r2SCAN run on YNi2Al2 in I4/mmm, (100) surface, 4.0 Å film finished: density of electronic states g(E) within roughly 0.2 eV on either side of the Fermi level = 0.630 states/eV per atom
r2SCAN run on OsAl, (110) film, about 11 Å thick, with Fe for the outermost Os finished: density of electronic states g(E) within roughly 0.2 eV on either side of the Fermi level = 0.685 states/eV per atom, near-E_F spin polarization = -34.89 %, maximum atom-resolved spin moment = 2.880 μB
HSE06 run on Ni3Cu in C2/m, (010) surface, 6.2 Å film (remark: doubtful: the run may have ended in a false, metastable or unconverged electronic or spin state) finished: density of electronic states g(E) within roughly 0.2 eV on either side of the Fermi level = 0.229 states/eV per atom, near-E_F spin polarization = -11.84 %, maximum atom-resolved spin moment = 1.079 μB
r2SCAN run on YSc4Pd5 in P4/mmm, (110) surface, 9.4 Å film (remark: doubtful) finished: density of electronic states g(E) within roughly 0.2 eV on either side of the Fermi level = 0.652 states/eV per atom